Compound; Space group; Case; Theory; Remark; Net magnetic moment [μB per atom]
TiSi; -; (001) film, about 10 Å thick, with Cu for the outermost Si; DFT (LDA); -; 0.02
Hf2ZrTiCl12; P-31m, no. 162; -; DFT (LDA); doubtful: the k-mesh, or the interpolation on it, may be too coarse; 0.04
Co; -; (001) film, about 10 Å thick, with Pt for the outermost Co; rVV10; doubtful; 1.17
LaMnSi; P4/nmm; (100) surface, 10.0 Å film; DFT-PBEsol; -; 0.57
CoNiCu; C2/m, no. 12; (100)-oriented surface, 12.2 Å film; DFT-PBEsol; -; 0.77
CoFe; -; film with its surfaces parallel to the (110) planes, about 8 Å thick, with Ga for the outermost Fe; DFT-PBEsol; -; 1.27
FeCo2Zn; P4/mmm; (110) surface, 6.1 Å film; DFT-PBE; -; 1.40
Co2Ni; P-3m1, no. 164; -; DFT (LDA); -; 1.28
MnBi2Te4; R-3m, no. 166; atomically thin sheet, 2 layers; revTPSS; -; 0.71
iron monoxide (FeO); P42/mmc, no. 131; -; DFT-PBEsol; not the ground state; 1.07
InCr2FeO4Cl4; -; atomically thin sheet; RPBE; not the ground state; 0.89
Fe3NiSi2; Amm2; (010) surface, 7.8 Å film; DFT-PBEsol; -; 0.97
Heusler FeCo2In; Fm-3m; -; DFT-PBEsol; -; 1.27
ilmenite nickel titanium trioxide; R-3, no. 148; (0001)-oriented surface, 9.2 Å film; HSE03; -; 0.40
VSn2S2Se4; C2/m; -; MS2; -; 0.14
CoPtNi; P4/nmm, no. 129; (100)-oriented surface, 5.3 Å film; DFT-PBE; -; 0.99